DFT results

Q: What does r2SCAN+rVV10 give for Tl3Pa2PuTe6 (C2/m)?
A: The average QTAIM atomic volume of Tl is 31.8 Å^3, the average QTAIM atomic volume of Pa is 24.3 Å^3, the average QTAIM atomic volume of Pu is 24.1 Å^3 and the average QTAIM atomic volume of Te is 41.1 Å^3.